Calculated properties

- [Ru(C5H7O2)2(H2O)2]+ in water, octahedral, doublet, ligand bound by 4 carbonyl O; ligand, in any protonation state: acetylacetonate: ωB97M-V/SMD//B3LYP-D4 with no outer waters lowest Wiberg bond order from Ru to the ligand's carbonyl O 0.43, highest Wiberg bond order from Ru to the ligand's carbonyl O 0.50, ruthenium–water Wiberg bond order (WBO) 0.29